First-principles data

With PBE, we obtain for La2O2Se (space group Pnma) a calculated least direct gap of 2.31 eV. With HSEsol, we obtain for Ruddlesden–Popper Ba<sub>3</sub>Sn<sub>2</sub>O<sub>7</sub> a calculated least direct gap of 4.15 eV, a calculated band gap with spin-orbit coupling of 3.80 eV, a density of 7.05 g/cm³ and an energy above competing phases of -1 meV/atom. Calculations on Na<sub>5</sub>Fe<sub>3</sub>O<sub>8</sub> (space group Cmm2) with r2SCAN+U yield a calculated least direct gap of 0.94 eV. Calculations on CuScTi<sub>2</sub>S<sub>6</sub> (space group R-3) with HSE06 yield a calculated least direct gap of 1.18 eV. Calculations on Nb3Sb2Te5 (space group I-43m) with HSE06 yield a calculated least direct gap of 1.49 eV. Calculations on RbSbSe (space group Pnma) with HSE06 yield a calculated least direct gap of 1.07 eV. With HSE06, we obtain for Ag<sub>2</sub>PdBr<sub>6</sub> (space group R-3) a calculated least direct gap of 1.41 eV. With HSEsol, we obtain for NaAlS<sub>2</sub> (space group R-3m) a calculated least direct gap of 4.09 eV, a density of 2.70 g/cm³ and an energy above competing phases of 5 meV/atom. Calculations on BiSc3Te3 (space group P21/m) with HSE06 yield a calculated least direct gap of 0.17 eV. Calculations on SrCaBr<sub>4</sub> (space group R-3m) with HSE06 yield a calculated least direct gap of 5.62 eV. Calculations on BaMgTeSe (space group P6<sub>3</sub>mc) with HSEsol yield a calculated least direct gap of 3.14 eV and a density of 4.32 g/cm³. Calculations on Lu2NbO5(OH) (space group P-1) with HSE06 yield a calculated least direct gap of 5.09 eV.